When YRhTe (F-43m) (at 300 K) is calculated with DFT-r2SCAN, the median mean free path of heat-carrying phonons is 26 nm, the median heat-carrier speed is 2.3 km s⁻¹ and the thermal-conductivity-weighted median phonon lifetime is 10 ps.

When rubidium disulfide (Rb2S2) (Immm) (at 300 K) is calculated with r²SCAN+rVV10, the frequency at which the normalised accumulated lattice thermal conductivity for 100 nm crystallites reaches 50% is 35 cm⁻¹ and the frequency at which the normalised accumulated lattice thermal conductivity for 100 nm crystallites reaches 90% is 61 cm⁻¹.

When Sr4CoTaO8 (Cmmm) (at 600 K) is calculated with r²SCAN+U, the a-axis κph within one 100 nm crystallite is 2.9 W/(m K), the lattice thermal conductivity κL of an individual 100 nm crystallite along the b axis is 2.3 W/(m K) and the κL along c in a single 100 nm grain is 2.8 W/(m K).

We ran r²SCAN+SOC on conduction electrons in Zn3BeO4 (Pmn21) and found that its peak relaxation-time-normalized power factor at room temperature is 2.2 ×10¹⁰ W/(m K² s), its peak relaxation-time-normalized power factor at 600 K is 6.1 ×10¹⁰ W/(m K² s) and its peak relaxation-time-normalized power factor at 900 K is 11 ×10¹⁰ W/(m K² s).